DFT results

When Ni1 Pd1 Si2 (space group P21/m) is calculated with MACE-MPA-0 (machine-learned potential), the G_Hill is 66.46 GPa, the Young's modulus E in the Hill approximation is 174.9 GPa, the Poisson's ratio (Voigt–Reuss–Hill average) is 0.316, the longitudinal acoustic velocity (polycrystalline average) is 6.002 km s⁻¹, the transverse wave speed c_T in a polycrystalline solid is 3.112 km s⁻¹ and the elastic Debye temperature θ_D is 436.8 K.
We ran PET-MAD-S 1.6 (machine-learned potential) on a neutral vacant Hf site in Hf2 N3 Ti1 (space group P-3m1) (relative to the pure elements, supercell of 24 atoms) and found that its formation energy E_f is 2.06 eV.
When a neutral Li interstitial defect in As6 B1 Ga5 (space group P3m1) (48-atom host supercell) is calculated with PBE+D3(BJ), the maximum local spin moment is 0.105 Bohr magnetons.
When the (11-20) surface of Al1 In1 O3 (space group R3m) (6.6 Å thick layer) is calculated with DFT (PBE), the electron affinity χ is 4.91 eV.
We ran HSE06@PBE on the (100) surface of Mg4 S5 Zn1 (space group C2/m) (5.3 Å thick layer) and found that its electron affinity χ is 3.29 eV.
We ran DFT (PBEsol) on the (110) surface of Co1 Fe2 Rh1 (space group Fm-3m) (4.1 Å thick layer) and found that its average nearest-neighbor distance ⟨d_NN⟩ is 2.406 angstrom, its film thickness measured between the outermost atomic centers is 2.076 angstrom and its shortest interatomic distance d_min is 2.388 angstrom.
We ran DFT (PBEsol) on Al1 Ga2 N4 Y1 (space group Pm) and found that its m_e* is 0.22 m_e.
We ran DFT (PBE) on Ga incorporated on the Si sublattice in Ge1 O6 Si2 (space group C2) (12.5% Ga substitution) and found that its total spin moment per cell is 1 Bohr magnetons and its maximum local spin moment is 0.147 Bohr magnetons.